Simulation summary

Compound	Symmetry	Case	Method	Remark	Mean atomic volume [Å^3/atom]
Ti4Pt	R-3m, No. 166	-	DFT-PBEsol	-	15.6
Ti2WNbC4	P4mm	-	OFR2	-	10.4
ScAt3	Cmcm, No. 63	-	PET-MAD-S 1.6+D3(BJ) (machine-learned potential)	doubtful: it relaxed to a cell whose proportions differ from the given one's by over 8%	35.9
Sc2Cl2IBr3	P1, No. 1	-	HSE06+D3	-	32.6
AlBP2	P-4m2, No. 115	-0.5% biaxial strain in the (001) plane	PET-OMAD-S (machine-learned potential)	-	15.6
VGe	P2_13, No. 198	-	DFT-r2SCAN	-	14.2
ordered Ba0.5Ca0.5O	Pmma, No. 51	-	PET-OMat-S+D3(BJ) (machine-learned potential)	-	17.8
Pb4Se2STe	Cm, No. 8	+2% uniaxial strain along [001]	GFN1-xTB (tight binding)	-	26.3
AgGaSSe	I212121	-	DFT-HSE06	-	23.3
HfTiBS	P6_3mc, No. 186	-	DFT-PBEsol	-	14.2
Mo8FeW	P-1, No. 2	-	DFT-PBEsol	not the ground state	15.0
Sc3AlO	Pmmm	-	MS2	-	17.3